crystal, symmetry, system, method, remark, result
zinc-blende GaAs, F-43m, "Zn on Ga's site next to a vacancy of As, charge -1, spin 1/2, about Cs symmetry, nucleus: Ga with 4 As at 2.45 to 2.46 Å, 4.15 Å from the atom with the most spin", hybrid DFT (HSE06), this charge is never the stable one, atomic spin population (Voronoi partitioning) 0.024 electrons; net s-electron spin within the atom's projector augmented-wave sphere 0.008 electrons; l = 1 component of the spin population in the atom's PAW sphere 0.011 electrons; d-orbital spin population in the atom's PAW sphere 0.003 electrons
ferroelectric orthorhombic HfO2, -, "O self-interstitial neighboring Ti at the Hf position (O(i)–Ti(Hf)), charge -1, spin 1/2, about C1 symmetry, nucleus: Hf with 8 O at 2.08 to 2.46 Å, 2.09 Å from the atom with the most spin", hybrid DFT (HSE06), this charge is never the stable one; the electron may be partly the host's own, atomic spin population (Voronoi partitioning) -0.013 electrons; net s-electron spin within the atom's projector augmented-wave sphere -0.001 electrons; l = 1 component of the spin population in the atom's PAW sphere -0.001 electrons; d-orbital spin population in the atom's PAW sphere -0.012 electrons
3C-SiC, F-43m, "Ag on Si's site, 3C polytype, charge -1, spin 1, about C3v symmetry, nucleus: C with 4 Si at 1.87 to 1.89 Å, 2.91 Å from the atom with the most spin, mean of 3 alike", r²SCAN on HSE06 geometries, -, atomic spin population (Voronoi partitioning) 0.023 electrons
wurtzite GaN, "P63mc, hexagonal", "Mn at the Ga position neighboring Ca at the Ga position (Mn(Ga)–Ca(Ga)), charge -1, spin 2, about Cs symmetry, nucleus: Ga with 4 N at 1.91 to 1.97 Å, 3.22 Å from the atom with the most spin, mean of 2 alike", r²SCAN on HSE06 geometries, -, atomic spin population (Voronoi partitioning) 0.016 electrons
α-quartz GeO2, P3121, "F on O's site next to F on O's site, charge -1, spin 1/2, about C1 symmetry, nucleus: F with 1 Ge at 1.83 Å, part of the defect, 1.83 Å from the atom with the most spin", r²SCAN on HSE06 geometries, this charge is never the stable one, atomic spin population (Voronoi partitioning) 0.011 electrons
c-BN, -, "C at the B position neighboring C at the B position (C(B)–C(B)), charge +1, spin 1/2, about Cs symmetry, nucleus: C with 3 N at 1.45 Å, part of the defect and with the most spin", r²SCAN on HSE06 geometries, -, atomic spin population (Voronoi partitioning) 0.613 electrons
beta-Ga2O3, -, "C interstitial defect (C(i)), charge +1, spin 1/2, about C1 symmetry, nucleus: Ga with 3 O at 1.82 to 1.86 Å and 1 C at 1.89 Å, 1.89 Å from the atom with the most spin", DD-PBE0 on HSE06 geometries, this charge is never the stable one, atomic spin population (Voronoi partitioning) 0.019 electrons
β-Si3N4, "P63/m, hexagonal", "Mg at the Si position neighboring Al at the Si position (Mg(Si)–Al(Si)), charge 0, spin 1/2, about C1 symmetry, nucleus: Si with 4 N at 1.72 to 1.74 Å, 1.73 Å from the atom with the most spin, mean of 2 alike", r²SCAN on HSE06 geometries, -, atomic spin population (Voronoi partitioning) -0.004 electrons